Within DFT-r2SCAN, Y6PAs5 in C2/m is found to have a lattice parameter a of 7.106 angstrom, a b-axis lattice constant of 12.31 angstrom and a unit-cell parameter c of 7.106 angstrom. A substitutional Sb impurity at the Ge site (site 4 of 7) in SnGe7SeTe7 in P1 (on 1 of 14 sublattice sites) was studied in DFT-PBEsol, where its lattice parameter a equals 4.166 angstrom, its b-axis lattice constant equals 7.327 angstrom, its unit-cell parameter c equals 14.65 angstrom, its average nearest-neighbor distance at the 6-coordinate dopant site equals 3.069 angstrom and its ΔV_atom/V_atom equals 0.422 %. Ag2HgGeS2Se2 in Fmm2 was studied in DFT-r2SCAN, where its lattice parameter a equals 8.065 angstrom, its b-axis lattice constant equals 8.300 angstrom and its unit-cell parameter c equals 11.87 angstrom. Within DFT-r2SCAN, a substitutional Mn impurity at the Cu site in Ir4Cu3O12 in Im-3 (on 1 of 6 sublattice sites) is found to have a lattice parameter a of 7.384 angstrom, an average nearest-neighbor distance at the 4-coordinate dopant site of 1.890 angstrom and a ΔV_atom/V_atom of 0.958 %. A substitutional Pd impurity at the In site in B1 indium(III) arsenide (on 1 of 16 sublattice sites) was studied in DFT-r2SCAN, where its lattice parameter a equals 5.658 angstrom, its average nearest-neighbor distance at the 6-coordinate dopant site equals 2.586 angstrom and its ΔV_atom/V_atom equals -1.364 %. A substitutional Cu impurity at the Fe site (next to 3 Fe and 5 Si) in diiron silicide in P-3m1 (on 1 of 24 sublattice sites) was studied in DFT-PBEsol, where its lattice parameter a equals 3.887 angstrom, its unit-cell parameter c equals 4.795 angstrom, its average nearest-neighbor distance at the 8-coordinate dopant site equals 2.410 angstrom and its ΔV_atom/V_atom equals 0.596 %. Within DFT-r2SCAN, a substitutional Sn impurity at the Y site in AlB2-type yttrium disilicide (on 1 of 8 sublattice sites) is found to have a lattice parameter a of 4.092 angstrom, a unit-cell parameter c of 4.003 angstrom, an average nearest-neighbor distance at the 12-coordinate dopant site of 3.108 angstrom and a ΔV_atom/V_atom of 1.045 %. A substitutional Y impurity at the Ba site in LiBaAs in P-6m2 (on 1 of 8 sublattice sites) was studied in DFT-r2SCAN, where its lattice parameter a equals 4.489 angstrom, its unit-cell parameter c equals 4.512 angstrom, its average nearest-neighbor distance at the 12-coordinate dopant site equals 3.310 angstrom and its ΔV_atom/V_atom equals -3.484 %. As substituting for Sb (4-fold site) in Y2Ni4GeSb3 in P-4m2 (1 in 12) was studied in DFT-r2SCAN, where its lattice parameter a equals 4.270 angstrom, its unit-cell parameter c equals 9.894 angstrom, its average nearest-neighbor distance at the 4-coordinate dopant site equals 2.329 angstrom and its ΔV_atom/V_atom equals -1.109 %. MnFe9CoPt in P4mm was studied in DFT-r2SCAN, where its lattice parameter a equals 4.084 angstrom and its unit-cell parameter c equals 8.807 angstrom. Within DFT-r2SCAN, a substitutional Cd impurity at the Zn site (site 1 of 2) in MgZn3Se4 in I-42m (on 1 of 12 sublattice sites) is found to have a lattice parameter a of 5.762 angstrom, a unit-cell parameter c of 11.55 angstrom, an average nearest-neighbor distance at the 4-coordinate dopant site of 2.620 angstrom and a ΔV_atom/V_atom of 1.501 %. Within DFT-r2SCAN, a substitutional Te impurity at the Sb site (site 3 of 3) in GaAl5As3Sb3 in Pmm2 (on 1 of 6 sublattice sites) is found to have a lattice parameter a of 4.185 angstrom, a b-axis lattice constant of 4.190 angstrom, a unit-cell parameter c of 17.86 angstrom, an average nearest-neighbor distance at the 4-coordinate dopant site of 2.725 angstrom and a ΔV_atom/V_atom of 0.571 %.